{"compound": "oxygen vacancy with an added chlorine atom near the interface of orthorhombic HfO2(100) deposited on amorphous SiO2", "system": "orthorhombic HfO2 side, distance to interface 1 = 0.3 Å", "method": "TASK", "remark": "one site in one model; a metastable level in HSE06; includes a wider rearrangement of the stack; the same calculation in HSE06 missed its lab check", "transition level above valence band of orthorhombic HfO2 (+2/+1) [eV]": 0.10, "transition level above valence band of orthorhombic HfO2 (+1/0) [eV]": 4.89, "transition level above valence band of orthorhombic HfO2 (0/-1) [eV]": 2.96}
{"compound": "GaN(0001), with three F for every four top Ga atoms", "system": "ligand transfer F* + Hhfac → hfac* + HF, which hands hfac to a top Ga atom (originally bonded to 3 N and 3 F), 1.40 nm² cell", "method": "HSE06-D3(BJ)//r2SCAN+rVV10", "remark": "not checked against measurements; other bonds change too; the polar slab has an unscreened field", "adsorption energy before reaction (negative if bound) [eV]": -1.80, "reaction energy (from the separated reactants to the separated products) [eV]": -1.08, "reaction energy (from the separated reactants to the adsorbed products, before desorption) [eV]": -2.41, "desorption energy of the gaseous product [eV]": 1.34}
{"compound": "loss of one H atom from adsorbed CH3NC to the Al/Ru-terminated RuAl(110) surface, leaving CH2NC* and H*", "method": "optB88-vdW//rev-vdW-DF2", "remark": "the same calculation in rev-vdW-DF2 missed its lab check", "activation barrier from the adsorbed reactant [eV]": 0.99}
{"compound": "(001)-oriented anatase TiO2 after surface hydroxylation (4.7 × 10¹⁴ terminal OH groups/cm²)", "system": "Zr atom (in Cl3Zr; bonded to 3 Cl, and to 2 O of the surface) of the adsorbed product of the step O-H* + ZrCl4 → O-ZrCl3* + HCl, surface coverage 0.78 nm⁻²", "method": "PBEsol ΔSCF on r2SCAN+rVV10 geometries", "remark": "not checked against measurements; the real surface's full reconstruction is left out; the product may have lower forms; less sure for a transition metal in a compound", "core-level Zr 3d5/2 binding-energy shift (relative to Zr bonded to 4 Cl in gaseous ZrCl4) [eV]": -1.72}